Simulation summary

Calculations on As(P) in hexagonal BiPO₄ (P3₁21, #152) (1 in every 6 substituted) with r2SCAN (remark: doubtful) yield a substitution energy of 4.07 eV.
With r2SCAN, we obtain for Sn(P) (next to 4 Ga) in Ga₂Al₄N₃P₃ (P3m1, #156) (1 in every 12 substituted) (remark: doubtful) a substitution energy of 2.84 eV.
Calculations on Sn(In) (next to 2 As and 2 P) in In₂Ga₅P₆As (P1, #1) (1 in every 4 substituted) with PBEsol (remark: doubtful) yield a substitution energy of 1.00 eV.
Calculations on Ca(Mg) in Rb₂MgMnF₆ (P4/mmm, #123) (1 in every 4 substituted) with optB88-vdW (remark: not the ground state; doubtful: it includes the strain energy of another functional's geometry) yield a substitution energy of -1.04 eV.
Calculations on Sc(Al) in ZnAl₂O₄ spinel (1 in every 16 substituted) with MS2 (remark: doubtful: it includes the strain energy of another functional's geometry) yield a substitution energy of -0.41 eV.
Calculations on Ir(Co) in CaCoNiGe₂ (I-4m2, #119) (1 in every 5 substituted) with PBEsol yield a substitution energy of -0.38 eV.
Calculations on Pb substituting for Ti in 1T-TiSe2 (P-3m1) (1 in 9) with HSE06 (remark: doubtful: it includes the strain energy of another functional's geometry) yield a substitution energy of 4.52 eV.
Calculations on Mn(Sc) in Sc₂RuBi (P4/mmm, #123) (1 in every 16 substituted) with r2SCAN (remark: doubtful) yield a substitution energy of 1.20 eV.
With r2SCAN, we obtain for Al substituting for Be in NaLiBe2P2 (P-3m1) (1 in 8) a substitution energy of 1.11 eV.
With r2SCAN, we obtain for Bi(Sn) in Ba₃MnSn₂O₉ (P-3m1, #164) (1 in every 4 substituted) (remark: doubtful: it includes the strain energy of another functional's geometry) a substitution energy of 2.62 eV.
With HSE06, we obtain for P(S) in Ag₂HgGeS₄ (I-42m, #121) (1 in every 16 substituted) (remark: doubtful: it includes the strain energy of another functional's geometry) a substitution energy of 1.61 eV.
Calculations on Mn(Cr) in CrAl₃ (I4/mmm, #139) (1 in every 8 substituted) with LDA (remark: doubtful: it includes the strain energy of another functional's geometry) yield a substitution energy of -0.38 eV.